r2SCAN predicts that Pd3P2S8 (P-3m1) ((0001) biaxial strain, ε∥ = -1.5%, ε⊥ = 0) (remark: doubtful) has a mean electron effective mass of 1.17 electron masses.

PBEsol gives Ca2AuAs (Fm-3m) ((110) plane strained biaxially by +3%) an energy relative to the unstrained cell of 12.60 meV/atom and a mean in-plane stress, positive in tension of 2.818 GPa.